{"formula": "a-SiO₂ surface, OH coverage 4.1 nm⁻²", "case": "etch step (*O)3Si(OH) + HBr(g) → (*O)3SiBr + H2O(g) (HBr replacing OH), at a site where one Si atom starts bonded to O at 1.59, O at 1.61, O at 1.64, O at 1.65 Å, 1.45 nm² cell", "xc": "transition-state theory on RPBE//r2SCAN+rVV10", "remark": "r2SCAN+rVV10 missed its lab check on barriers; a lower path may exist; one patch of a glass that a learned potential made; one site of one small amorphous model; the surface is metastable, as it has a lower form", "log10 of the rate of crossing the barrier in s⁻¹ (from the gas at 1 Torr, per free site, 25 °C)": -21.9, "log10 of the rate of crossing the barrier in s⁻¹ (from the gas at 1 Torr, per free site, 250 °C)": -11.3, "log10 of the rate of crossing the barrier in s⁻¹ (from the gas at 1 Torr, per free site, 600 °C)": -5.6}
{"formula": "Si(001)-(2×1):H", "case": "reaction Si3H8(g) + H* → Si2H5* + SiH4(g) (exchange with a surface group; the molecule's Si atom gives one of its own H atoms to the leaving group, and takes the surface's) at a surface Si atom, 2.36 nm² cell", "xc": "transition-state theory on rev-vdW-DF2//r2SCAN+rVV10", "remark": "not checked against measurements", "log10 of the rate of crossing the barrier in s⁻¹ (from the gas at 1 Torr, per free site, 400 °C)": -7.6, "log10 of the rate of crossing the barrier in s⁻¹ (from the gas at 1 Torr, per free site, 600 °C)": -5.5, "log10 of the rate of crossing the barrier in s⁻¹ (from the gas at 1 Torr, per free site, 800 °C)": -4.2, "log10 of the rate of crossing the barrier in s⁻¹ (from the gas at 1 Torr, per free site, 1000 °C)": -3.2, "log10 of the rate constant of crossing the barrier in s⁻¹ (from the adsorbed state, 400 °C)": 1.3, "log10 of the rate constant of crossing the barrier in s⁻¹ (from the adsorbed state, 600 °C)": 3.9}